{"formula": "CdPb2Te3", "sg": "P-3m1", "xc": "DFT-r2SCAN", "calculated largest gap near EF [eV]": 0.347, "calculated occupied-unoccupied gap [eV]": 0.347}
{"formula": "Al3In3P4Sb2", "sg": "P1", "xc": "SOGGA11-X", "calculated largest gap near EF [eV]": 2.366, "calculated occupied-unoccupied gap [eV]": 2.366}